{"formula": "AuLiI2", "sg": "R3m, No. 160", "xc": "PBEsol", "G_VRH [GPa]": 5.75, "modulus of elasticity (Hill average) [GPa]": 16.00, "elastic tensor component C11 [GPa]": 40.54, "elastic tensor component C12 [GPa]": 27.15, "elastic tensor component C13 [GPa]": 16.71}
{"formula": "Ta3NbSi4C8", "sg": "I-4m2, No. 119", "xc": "PET-OMAD-S (machine-learned potential)", "ΔHf [eV per atom]": 0.15}